First-principles data

Within DFT-r2SCAN, Ti3MoGa2C2 (P3m1) (remark: metallic, and in good metals electrons carry most of the heat) is found to have a Pugh's ratio B/G of 1.34, a longitudinal sound velocity of 7.29 km/s, a shear wave velocity of 4.46 km/s, an average sound velocity of 4.92 km/s, a Debye temp. of 617 K and a minimum phonon thermal conductivity of 1.6 W/m-K.
silver zirconium phosphate (AgZr2(PO4)3) (R-3c) was studied in DFT-r2SCAN, where its Pugh's ratio B/G equals 2.62, its longitudinal sound velocity equals 6.96 km/s, its shear wave velocity equals 3.50 km/s, its average sound velocity equals 3.93 km/s, its Debye temp. equals 480 K and its minimum phonon thermal conductivity equals 1.3 W/m-K.
ScNb3Mn8 (Cm) was studied in DFT-r2SCAN (remark: metallic, and in good metals electrons carry most of the heat), where its Pugh's ratio B/G equals 1.02, its longitudinal sound velocity equals 5.55 km/s, its shear wave velocity equals 3.62 km/s, its average sound velocity equals 3.97 km/s, its Debye temp. equals 478 K and its minimum phonon thermal conductivity equals 1.2 W/m-K.
Within r²SCAN+U, KAg2FeV2O8 (P-3) is found to have a Pugh's ratio B/G of 2.90, a longitudinal sound velocity of 5.28 km/s, a shear wave velocity of 2.57 km/s, an average sound velocity of 2.88 km/s, a Debye temp. of 361 K and a minimum phonon thermal conductivity of 1.0 W/m-K.
Sb4O5Cl2 (P21/c) was studied in r²SCAN+rVV10, where its Pugh's ratio B/G equals 2.07, its longitudinal sound velocity equals 3.55 km/s, its shear wave velocity equals 1.92 km/s, its average sound velocity equals 2.15 km/s, its Debye temp. equals 238 K and its minimum phonon thermal conductivity equals 0.57 W/m-K.
Within DFT-r2SCAN, BaCd (Pm-3m) (remark: metallic, and in good metals electrons carry most of the heat) is found to have a Pugh's ratio B/G of 1.64, a longitudinal sound velocity of 2.71 km/s, a shear wave velocity of 1.57 km/s, an average sound velocity of 1.75 km/s, a Debye temp. of 155 K and a minimum phonon thermal conductivity of 0.29 W/m-K.
MnCuZnGa (Pmmm) was studied in DFT-r2SCAN (remark: metallic, and in good metals electrons carry most of the heat), where its Pugh's ratio B/G equals 1.74, its longitudinal sound velocity equals 4.97 km/s, its shear wave velocity equals 2.83 km/s, its average sound velocity equals 3.15 km/s, its Debye temp. equals 395 K and its minimum phonon thermal conductivity equals 1.0 W/m-K.
ScTiC2 (P63/mmc) was studied in DFT-r2SCAN (remark: metallic, and in good metals electrons carry most of the heat), where its Pugh's ratio B/G equals 1.38, its longitudinal sound velocity equals 9.50 km/s, its shear wave velocity equals 5.77 km/s, its average sound velocity equals 6.37 km/s, its Debye temp. equals 844 K and its minimum phonon thermal conductivity equals 2.3 W/m-K.
Within DFT-r2SCAN, Ca3Cu7Zn2 (R-3m) (remark: metallic, and in good metals electrons carry most of the heat) is found to have a Pugh's ratio B/G of 3.14, a longitudinal sound velocity of 4.40 km/s, a shear wave velocity of 2.08 km/s, an average sound velocity of 2.34 km/s, a Debye temp. of 275 K and a minimum phonon thermal conductivity of 0.74 W/m-K.
KUTaS6 (P312) was studied in r²SCAN+rVV10, where its Pugh's ratio B/G equals 2.51, its longitudinal sound velocity equals 2.97 km/s, its shear wave velocity equals 1.51 km/s, its average sound velocity equals 1.70 km/s, its Debye temp. equals 168 K and its minimum phonon thermal conductivity equals 0.37 W/m-K.
Within DFT-r2SCAN, SrAgAu2Ga (I-4m2) (remark: metallic, and in good metals electrons carry most of the heat) is found to have a Pugh's ratio B/G of 7.16, a longitudinal sound velocity of 2.98 km/s, a shear wave velocity of 1.02 km/s, an average sound velocity of 1.16 km/s, a Debye temp. of 123 K and a minimum phonon thermal conductivity of 0.35 W/m-K.
Within DFT-r2SCAN, ErNiAl (P-62m) (remark: metallic, and in good metals electrons carry most of the heat) is found to have a Pugh's ratio B/G of 2.80, a longitudinal sound velocity of 4.39 km/s, a shear wave velocity of 2.16 km/s, an average sound velocity of 2.43 km/s, a Debye temp. of 278 K and a minimum phonon thermal conductivity of 0.72 W/m-K.